Formula & System & Functional & Remark & BE(Ir 4f7/2) relative to the Fermi edge with single-line experimental calibration [eV] & XPS chemical shift of Ir 4f7/2 from the substrate component [eV] \\
\hline
bare Ir(111) & surface Ir atom (bonded to 9 Ir, and to 2 C of the adsorbate; 0.2 Å above the adsorbate-free surface's top heavy atom) beside intact adsorbed hexafluoroacetylacetone (enol), coverage 0.98 per nm² & RPBE ΔSCF on r2SCAN+rVV10 geometries & its lab check passed, but had no case like this & 60.73 & -0.08 \\